Calculations on In$_{3}$Cu$_{4}$Si$_{4}$BS$_{16}$ in #81 with derived from HSE06, and from the study of doping limits (r²SCAN, against HSE06's band edges) yield a separation of the n-type and p-type Fermi-level pinning energies of 0.00 eV.
With derived from HSE06, and from the study of doping limits (r²SCAN, against HSE06's band edges), we obtain for CuP$_{15}$ in #14 a separation of the n-type and p-type Fermi-level pinning energies of 0.62 eV.